AgBiSnSe3 [P21/m]
functional: r2SCAN+rVV10
minimum silver–selenium bond distance d_min: 2.64 Å
minimum bismuth–selenium bond distance d_min: 2.82 Å
minimum tin–selenium bond distance d_min: 2.94 Å

orthorhombic LaAg [Cmcm]
functional: r2SCAN
Curie–Weiss θ: 18 K